Calculated properties

According to ωB97M-V/SMD//B3LYP-D4 with 12 explicit outer waters, Ce(C4H5NO4)(H2O)6⁺ (aq) (tricapped trigonal prismatic, doublet, ligand bound by 1 amine N and 2 carboxyl O; ligand, in any protonation state: L-aspartate) has a summed IAO partial charge of the outer waters of 0.20 e. According to ωB97M-V/SMD//B3LYP-D4 with 12 explicit outer waters, the [Ni(C6H18N4)(H2O)2]²⁺ complex in water (octahedral, triplet, ligand bound by 4 amine N; ligand, in any protonation state: triethylenetetramine) has a summed IAO partial charge of the outer waters of 0.24 e. At the ωB97M-V/SMD//B3LYP-D4 with 12 explicit outer waters level, the [RuO2(H2PO4)(OH)(H2O)] species in an aqueous medium (trigonal bipyramidal, singlet, ligand bound by 1 phosphoryl O, protonated at phosphoryl O ×2; ligand, in any protonation state: phosphate) (remark: a closed shell was kept, though an open one is lower) shows a summed IAO partial charge of the outer waters of 0.31 e. According to ωB97M-V/SMD//B3LYP-D4 with 12 explicit outer waters, aqueous [Hf(C2H2O3)(OH)4]²⁻ (octahedral, singlet, ligand bound by 1 alcohol O and 1 carboxyl O; ligand, in any protonation state: glycolate) has a summed IAO partial charge of the outer waters of -0.70 e.